DFT results

TiN(100) (clean surface), reaction SiMe(NMe2)3 → C7H20N3Si* + H* (by C-H scission, with the H going to the surface's N; SiMe(NMe2)3 = tris(dimethylamino)(methyl)silane), surface cell area 1.16 nm² by r²SCAN+rVV10 -> Bader atomic charge of the Ti atom taking part in the reaction, at the transition state 1.86 e, Bader atomic charge of the N atom taking part in the reaction, at the transition state -1.74 e, Bader atomic charge of the C atom taking part in the reaction, at the transition state -1.21 e, Bader atomic charge of the H atom taking part in the reaction, at the transition state 0.36 e